DFT results

CH3CH(CH3)CH2CH(CH3)CH3(ads) on Ru(0001); optB88-vdW//rev-vdW-DF2 (remark: the same calculation in rev-vdW-DF2 missed its lab check on binding energies); adsorption Gibbs free energy ΔG_ads(T, p) at T = 200 °C and p = 10 Pa, harmonic approximation: 0.27 eV; adsorption Gibbs free energy ΔG_ads(T, p) at T = 300 °C and p = 10 Pa, harmonic approximation: 0.52 eV; adsorption Gibbs free energy ΔG_ads(T, p) at T = 400 °C and p = 10 Pa, harmonic approximation: 0.77 eV